DFT results

Q: What does RPBE//r²SCAN+rVV10 give for the reaction HBr(g) → HBr(surface, split or whole) on initially bare GaN(10-10), after adsorbing 1.0 HBr per nm² (0.99 nm² cell) (remark: not checked against measurements)?
A: The mean reaction energy (from zero up to this coverage) is -2.60 eV.

Task: estimate the HSE06//r²SCAN+rVV10 result for the reaction NH2(surface) + HF(g) → F(surface) + NH3(g) on α-cristobalite SiO₂(101) in reconstructed form, with surface NH₂, after F substitution of 4.9 NH₂ per nm² (periodic surface cell, 1.63 nm² in area) (remark: not checked against measurements; a rebuilt layer, which a real surface needn't reach; the surface is metastable, as it has a lower form).
Answer: mean reaction energy (from zero up to this coverage) -0.81 eV and mean reaction energy (from 3.7 per nm² up to this coverage) -0.72 eV

Task: estimate the RPBE//r²SCAN+rVV10 result for the reaction 1/2 H2(g) → H(surface) on Ir(111) surface carrying 23.6 adsorbed hydrogen atoms per nm², with no termination before adsorption (periodic surface cell, 0.76 nm² in area) (remark: r2SCAN+rVV10 missed its lab check).
Answer: mean reaction energy (from 15.7 per nm² up to this coverage) 0.16 eV

Q: What does RPBE//r²SCAN+rVV10 give for the reaction OH(surface) + 1/2 F2(g) → F(surface) + 1/2 O2(g) + 1/2 H2(g) on hydroxyl-covered MgO(111) with a starting bridging OH coverage of 13.1 nm⁻², after ligand exchange of 13.1 OH per nm² for F (periodic surface cell, 0.92 nm² in area) (remark: not checked against measurements)?
A: The mean reaction energy (from zero up to this coverage) is -1.11 eV.

Q: What does r²SCAN+rVV10 give for the reaction HF(g) → HF(surface, split or whole) on AlN(0001), with three F for every four top Al atoms, after adsorbing 1.0 HF per nm² (1.00 nm² cell) (remark: not checked against measurements; a rebuilt layer, which a real surface needn't reach; the polar slab has an unscreened field)?
A: The mean reaction energy (from zero up to this coverage) is -1.78 eV.

Task: estimate the HSE06//r²SCAN+rVV10 result for the reaction 1/2 O2(g) → O(surface) on monolayer-H-terminated 4H-SiC(000-1), one H per surface C atom, after adsorbing 24.4 O per nm² (periodic surface cell, 0.98 nm² in area) (remark: r2SCAN+rVV10 missed its lab check on metals; a rebuilt layer, which a real surface needn't reach; on the hexagonally stacked one of this polytype's two terraces).
Answer: mean reaction energy (from zero up to this coverage) -3.02 eV and mean reaction energy (from 12.2 per nm² up to this coverage) -3.00 eV

Task: estimate the RPBE//r²SCAN+rVV10 result for the reaction 1/2 F2(g) → F(surface) on Nb(110) surface carrying 3.3 adsorbed fluorine atoms per nm², with no termination before adsorption (periodic surface cell, 0.92 nm² in area) (remark: r2SCAN+rVV10 missed its lab check).
Answer: mean reaction energy (from zero up to this coverage) -4.40 eV and mean reaction energy (from 1.1 per nm² up to this coverage) -4.44 eV

Q: What does HSE06//r²SCAN+rVV10 give for the reaction HCl(g) → Cl(surface) + 1/2 H2(g) on Cl-covered Ge(100) at 7.8 Cl atoms/nm², starting from the clean p(2×2) buckled-dimer surface (periodic surface cell, 1.28 nm² in area) (remark: r2SCAN+rVV10 missed its lab check on metals; a rebuilt layer, which a real surface needn't reach)?
A: The mean reaction energy (from zero up to this coverage) is -0.78 eV.

Q: What does RPBE//r²SCAN+rVV10 give for the reaction O(g) → O(surface) on Pd(111) surface carrying 15.3 adsorbed oxygen atoms per nm², with no termination before adsorption (periodic surface cell, 0.79 nm² in area) (remark: r2SCAN+rVV10 missed its lab check; a rebuilt layer, which a real surface needn't reach; its electronic state is in doubt; r2SCAN+rVV10's magnetism here may be an artefact)?
A: The mean reaction energy (from zero up to this coverage) is -3.21 eV.

Q: What does RPBE//r²SCAN+rVV10 give for the reaction F(g) → F(surface) on Ag(111) surface carrying 3.5 adsorbed fluorine atoms per nm², with no termination before adsorption (periodic surface cell, 0.86 nm² in area) (remark: r2SCAN+rVV10 missed its lab check)?
A: The mean reaction energy (from zero up to this coverage) is -3.20 eV.

Task: estimate the r²SCAN+rVV10 result for the reaction F(g) → F(surface) on TiSi₂(C54)(001), rearranged from the bare surface, at 5.1 adsorbed F per nm² (periodic surface cell, 1.57 nm² in area) (remark: not checked against measurements; a rebuilt layer, which a real surface needn't reach).
Answer: mean reaction energy (from zero up to this coverage) -5.46 eV

Q: What does rev-vdW-DF2//r²SCAN+rVV10 give for the reaction 1/2 O2(g) → O(surface) on initially bare GaAs(110), after adsorbing 2.2 O per nm² (1.35 nm² cell) (remark: r2SCAN+rVV10 missed its lab check on metals; a rebuilt layer, which a real surface needn't reach)?
A: The mean reaction energy (from zero up to this coverage) is -2.52 eV and the mean reaction energy (from 0.7 per nm² up to this coverage) is -2.78 eV.